First-principles data

1. GaAlSb2 (P-4m2), Na on Al's site, an ordered alloy, with the pure elements as reservoirs: rev-vdW-DF2 with HSE06 band edges (remark: not checked against measurements) formation energy (EF = Eg/2) 1.83 eV, q minimizing the formation energy E_f(q) at EF = Eg/2 above the VBM -2 e
2. non-crystalline LaAlO3, one He atom, at one cell's bottleneck, in a ring of 3 Al, 1 La and 4 O atoms, centred 2.04 Å from the nearest atom of the undisturbed glass, closest contact He to O 2.20 Å: rev-vdW-DF2 on r2SCAN+rVV10 geometries (remark: not checked against measurements; a learned potential made the glass; a lower site may be missing) percolation barrier for diffusion through the glass, measured from the deepest site 0.88 eV
3. interstitial O near the interface of amorphous Al2O3 on amorphous In3GaZn2O8, 1.5 Å into the amorphous Al2O3 from interface 2, bonded to 2 O at charge +2, bonded to 2 Al + 1 Ga at charge -2: HISS (remark: one site in one model; not converged with the cell's size; its depth differs with its charge; the same calculation in HSE06 missed its lab check) trap energy ET − EV for the +2/+1 transition, with respect to the a-In3GaZn2O8 valence band 0.79 eV
4. gaseous MoF4Cl2, name: dichlorotetrafluoromolybdenum: G0W0@ωB97X-D3(BJ)//ωB97X-D3(BJ) (remark: not checked against measurements) BE of occupied level 13 (levels counted from the highest, degeneracies grouped) 25.9 eV, BE of occupied level 14 (levels counted from the highest, degeneracies grouped) 36.5 eV, BE of occupied level 15 (levels counted from the highest, degeneracies grouped) 37.4 eV
5. SiH2I2 on fluorinated anatase TiO2(101) (5.2 terminal and 5.2 bridging F per nm²), undissociated, 0.86 molecules/nm²: ωB97M-V//r2SCAN+rVV10 (remark: not checked against measurements; at best metastable, as a reacted form is lower in r2SCAN+rVV10) adsorbate binding energy Eb (more negative = stronger binding) -0.47 eV
6. atomic H adsorbed on Al-terminated Al3Ti(110) precovered with 21.4 H per nm², 1.4 nm² cell: optB88-vdW//rev-vdW-DF2 (remark: the same calculation in rev-vdW-DF2 missed its lab check on clean surfaces; the surface itself rearranges) formation energy E_f with respect to gaseous H2 0.06 eV, adsorption energy difference from the bare surface (positive if weaker) 0.20 eV
7. Si(001)–Si4O5N2 interface, O vacancy (charge 0; 4.2 Å into the amorphous Si4O5N2 from the interface; nearest its centre are Si at 1.3 Å, Si at 1.4 Å and O at 2.3 Å) in a stack: PBEsol on HSE06 geometries (remark: atoms' shifts narrowly missed their lab check; one small model of the interface) initial-state N 1s core-electron binding energy shift (ΔCEBE) induced by the defect on one atom lying 2.7 Å from its centre, the lower in value of 2 classes at that radius -0.01 eV, initial-state N 1s core-electron binding energy shift (ΔCEBE) induced by the defect on one atom lying 2.7 Å from its centre, the higher in value of 2 classes at that radius 0.15 eV, initial-state O 1s binding energy shift due to the defect, for a single atom 2.8 Å from the defect centre 0.13 eV, initial-state O 1s binding energy shift due to the defect, for a single atom 3.2 Å from the defect centre -0.03 eV, initial-state Si 2p core-electron binding energy shift (ΔCEBE) induced by the defect on one atom lying 3.4 Å from its centre, the lower in value of 2 classes at that radius 0.01 eV, initial-state Si 2p core-electron binding energy shift (ΔCEBE) induced by the defect on one atom lying 3.4 Å from its centre, the higher in value of 2 classes at that radius 0.11 eV
8. sapphire (Al2O3), Fe_i center, charge q = 0, 2S = 2, n_def = 1×10²⁰ cm⁻³, direction-averaged: HSE06 (partly with r2SCAN force constants) + T-matrix and Boltzmann transport (remark: the same calculation in r2SCAN missed its lab check; leaves out scattering by the defect's spin or reorientation; may not be converged in the phonon mesh) lattice thermal conductivity κL at 200 K 39.0 W/(m K), lattice thermal conductivity κL at 400 K 19.5 W/(m K), lattice thermal conductivity κL at 600 K 13.6 W/(m K)
9. Cu3Al (Pmmn), free-standing 0.64 nm diameter [001] nanowire, stoichiometry Al3Cu9, 12 atoms per cell along the wire, b longer than a, T = 300 K, current ∥ wire axis: PBEsol on rescaled r2SCAN geometries (remark: not checked against measurements; partly reconstructed from the ideal cut) ballistic conductance for a Fermi level shift of -0.2 eV 3.06 G₀, ballistic conductance for a Fermi level shift of -0.1 eV 3.58 G₀, ballistic conductance for a Fermi level shift of +0.1 eV 2.89 G₀, ballistic conductance for a Fermi level shift of +0.2 eV 3.57 G₀
10. reaction CoCp2(g) + 10 H2O2(g) → Co(s) + 10 CO2(g) + 15 H2(g): ωB97M-V with measured sublimation enthalpies (remark: this method missed its lab check) 298 K reaction enthalpy -29.42 eV
11. β-SiC, Y_Si center, q = +1, S = 2/2, without phonon–carrier scattering, n_def = 1×10²⁰ cm⁻³: PBEsol (partly with r2SCAN force constants) + T-matrix and Boltzmann transport (remark: the same calculation in r2SCAN missed its lab check on dopants that give free carriers; the defect's scattering is probably a little low; leaves out scattering by the defect's spin or reorientation; may not be converged in the phonon mesh; from a small supercell, whose images affect the defect strongly) lattice thermal conductivity at 300 K with defect scattering from force-constant changes only 176 W/(m K)
12. amorphous indium-zinc oxide (2:1 In:Zn), O atom (neighbours Zn at 1.94 Å (which has 4 O), In at 2.17 Å (5 O), In at 2.28 Å (5 O), In at 2.33 Å (5 O)), non-defective cell, melt-quench realization 3, spectrum broadened by 1 eV, photon energies calibrated using the experimental ZnO peak: LAK with a full core hole on r2SCAN geometries (remark: not checked against measurements; a learned potential made the glass) O K-edge absorption cross section at the 1st of 4 peaks 0.90 Mb, O K-edge XAS peak cross-section (peak 2 of 4) 0.79 Mb, maximum cross-section of the 3rd of 4 peaks in the O K-edge absorption spectrum 0.55 Mb, absolute height of the 4th of 4 oxygen K-edge XAS peaks 0.54 Mb
13. NiSi2 (Fm-3m), Ga_Ni center, rich limits from the elemental reference phases or the onset of spontaneous vacancy formation, neglecting secondary compound phases: RPBE on r2SCAN geometries (remark: not checked against measurements) Ga impurity formation energy in the Ni-rich limit, referenced to bulk Ga 3.16 eV, Ga impurity formation energy in the Si-rich limit, referenced to bulk Ga 2.22 eV
14. B diffusion along the (10-13)[1-210] symmetric tilt grain boundary in hcp Ru: GGA-PBEsol (remark: the same calculation in r2SCAN missed its lab check) diffusion barrier of interstitial B along [1-210] 2.45 eV, diffusion barrier of interstitial B along [30-3-2] 3.65 eV
15. the gas-phase abstraction YCl3 + CH3 → YCl2 + CH3Cl: PW6B95-D3(BJ)//ωB97X-D3(BJ) (remark: the same calculation in ωB97M-V missed its lab check on transition metals' reaction enthalpies) heat of reaction ΔH at 298 K 154.1 kJ mol⁻¹
16. V_OH defect (one H inside an O vacancy) in a-In-Si-Zn-O with In:Si:Zn = 3:1:2, q = +1, d(H–Zn) = 1.78 Å, d(H–In) = 1.78 Å, d_min(H···O) = 2.64 Å: r²SCAN (remark: a learned potential made the glass; this method's wavenumbers just missed their lab check) highest hydrogen mode frequency, harmonic 1625 cm^-1, Bader atomic charge of H -0.40 e
17. reaction Si3H8* → SiH3SiH2* + SiH3* on Si-terminated PtSi(011) (axes b < a < c) precovered with 6.3 Cl per nm², cell cross-section 1.58 nm^2: harmonic transition-state theory on RPBE//rev-vdW-DF2 log₁₀ of the reaction probability per gas-surface collision at 300 °C, without blocking by the layer -33.2
18. cuprite (Cu2O), V_Cu-Cl_O, lowest-energy configuration for each charge state: r²SCAN (remark: not checked against measurements) ε(0/1−) − Ev 0.78 eV, pressure coefficient of the (0/-1) charge transition level with respect to the valence band edge -43 meV/GPa, pressure coefficient of the (0/-1) transition level relative to the conduction band, as depth below the CBM 61 meV/GPa
19. the reaction SiH2Cl2* → SiH2Cl* + Cl* on Si-terminated TaSi2(10-12) precovered with 7.9 CH3 per nm², 1.53 nm² cell: r2SCAN+rVV10//rev-vdW-DF2 (remark: the same calculation in rev-vdW-DF2 missed its lab check on clean surfaces' barriers; the surface itself rearranges; an adsorbed state may be short-lived; it may split as it lands; the layer has a lower arrangement that the search missed; the layer rearranges into a higher form than its reference, and a lower one may exist; the barrier may be far too high, as the top wasn't joined to the reactant; no saddle, as the path falls straight to the products; further bonds break past the saddle) peak energy of the proposed reaction pathway with respect to the adsorbed reactant 2.33 eV
20. Cu3Sn (Pmmn), D0a with b < c < a, tensile loading in the [100] direction, remaining five stress components at zero: RPBE (remark: not checked against measurements) engineering strain corresponding to the ideal tensile strength 10 %
21. OsAl (Pm-3m), lithium diffusion by exchange with a vacancy, substituting for Os, as a complex with a vacant Os site: PBEsol on r2SCAN geometries (remark: not checked against measurements; an upper bound; activation energies built on it missed their lab check) 3D migration barrier 3.02 eV, energy of the highest solute–vacancy exchange transition state above the lowest-energy solute–vacancy pair 1.22 eV
22. amorphous indium gallium zinc oxide with an atomic ratio of In:Ga:Zn = 1:3:6, O atom (bonded to 1 Ga and 3 Zn; 3.65 Å from the defect) at interstitial H (charge +1; as a hydroxyl; nearest metals Ga at 2.4 Å, Ga at 2.5 Å, Zn at 2.8 Å, In at 3.4 Å and Zn at 3.5 Å): LAK on r2SCAN geometries (remark: such values missed their lab check; a learned potential made the glass) ¹⁷O NMR quadrupolar coupling parameter C_Q -2.85 MHz
23. the gas-phase reaction TiCp(OMe)3 → Ti(OMe)3 + Cp: a collision-limit estimate on ωB97M-V//PBE0-D3(BJ) (remark: not checked against measurements; unsure, as CCSD(T) disagrees) common logarithm of an upper bound on the high-pressure-limit rate constant in s⁻¹ at 200 °C -9.6, common logarithm of an upper bound on the high-pressure-limit rate constant in s⁻¹ at 300 °C -4.3, common logarithm of an upper bound on the high-pressure-limit rate constant in s⁻¹ at 400 °C -0.6
24. amorphous In-Ga oxide (In:Ga = 2:1), O atom (bonded to 3 In; 3.76 Å from the defect) at an O vacancy (charge +2; the missing O was bonded to 2 In and 1 Ga; nearest metals Ga at 2.0 Å, In at 2.3 Å, In at 2.6 Å, Ga at 2.9 Å and Ga at 3.7 Å): r²SCAN (remark: such values missed their lab check; a learned potential made the glass) ¹⁷O NMR quadrupolar coupling parameter C_Q 6.22 MHz, ηQ 0.31
25. atomic I adsorbed on Al-terminated θ-CuAl2(001) precovered with 6.8 CH3 per nm², 1.46 nm² cell: optB88-vdW//rev-vdW-DF2 (remark: the same calculation in rev-vdW-DF2 missed its lab check on clean surfaces; the surface itself rearranges; the layer rearranges into a higher form than its reference, and a lower one may exist) adsorption energy ΔE_ads (exothermic negative) -2.35 eV, adsorption energy difference from the bare surface (positive if weaker) 0.47 eV
26. amorphous Ga-Zn oxide (Ga:Zn = 1:5), O atom (bonded to 1 Ga and 3 Zn; 3.49 Å from the defect) at an O vacancy holding one H (charge -1; as H on metal; the missing O was bonded to 4 Zn; nearest metals Zn at 1.6 Å, Zn at 1.7 Å, Zn at 1.7 Å, Zn at 2.2 Å and Zn at 3.5 Å): HSE06 on r2SCAN geometries (remark: such values missed their lab check; a learned potential made the glass; metals trap two of the electrons, and in HSE06 such forms are almost never as stable as charge +1) ¹⁷O NMR quadrupolar coupling parameter C_Q -2.99 MHz
27. bromellite (BeO), interstitial potassium (K_i) diffusion, path: the lowest for long-range travel within one plane, charge +1: GGA-PBEsol (remark: not checked against measurements) activation barrier for hopping 1.02 eV, migration volume ΔVm = ∂Em/∂P 0.3 Å3, biaxial strain sensitivity of the activation energy for migration, (001) plane, tension positive 226 meV/%, min. dE_m/dε over orientations (uniaxial stress ∥ [100], tensile ε > 0) 75 meV/%, maximum strain derivative of the migration barrier over orientations, uniaxial stress along [100] (tensile strain positive) 101 meV/%
28. NaCl-type Al0.75Sc0.25N with hafnium substituting for 2.08% of the cations and carbon for 2.08% of the anions, unstressed, disorder represented by a single Al35Sc12HfCN47 quasirandom cell: r2SCAN+rVV10 CN_eff(Al) 5.8, d_mean(Al), bond length 2.060 angstrom, CN_eff(Sc) 5.9, d_mean(Sc), bond length 2.159 angstrom, CN_eff(Hf) 5.9, d_mean(Hf), bond length 2.146 angstrom
29. Si(110) slab with every first-layer Si singly terminated by H, O atom (bonded to Ru, and to Si of the surface; one of 2 alike) of intact adsorbed RuO4, adsorbate coverage of 0.80 per nm²: HSE06 ΔSCF on r2SCAN+rVV10 geometries (remark: its lab check passed, but had no case like this; at best metastable, as a reacted form is lower; a bond of the surface opens; less sure, as electrons probably drifted into a level that the hole pulls down) EB(O 1s) (adsorbate-free surface E_vac = 0, calibrated to one experimental line) 535.82 eV
30. S-substituted AlP (F-43m, P-site dopant fraction 6.25%, dopant concentration 1.5×10²¹ cm⁻³), periodically repeated neutral dopants, lattice constants fixed at the undoped r2SCAN values, no SOC: TASK on r2SCAN geometries (remark: the same calculation in HSE06 missed its lab check) optical mass m_opt of the unperturbed host bands filled to the same electron concentration 0.439 m0, unscreened plasma energy of the undoped host in the rigid-band approximation at the same electron concentration 2.19 eV
31. amorphous indium gallium zinc oxide with an atomic ratio of In:Ga:Zn = 1:1:4, In atom (with a share of the trapped electrons; neighbours O at 2.12, 2.19 and 2.23 Å; nearest metal Zn at 2.57 Å; 3.89 Å from the defect) at an O vacancy holding one H (charge -1; as H on metal; the missing O was bonded to 1 In and 3 Zn; nearest metals Zn at 1.7 Å, Zn at 1.9 Å, Zn at 2.0 Å, In at 2.4 Å and Zn at 3.6 Å): LAK on r2SCAN geometries (remark: such values missed their lab check, which had only other elements; a learned potential made the glass; it may ionize in a larger cell; metals trap two of the electrons, and in HSE06 such forms are almost never as stable as charge +1; includes a lasting rearrangement of the glass; the sign means little, as η is near 1) C_Q (e²qQ/h) of ¹¹⁵In -240 MHz, ηQ 0.93
32. InAlP2 (P-4m2), Si_i center: HSE06 (remark: a lower state may be missing; the guest may have taken a host atom's site; a charge may not be stable; this method missed its lab check) ε(4+/3+) − Ev 0.19 eV, Ec − ε(4+/3+) 2.08 eV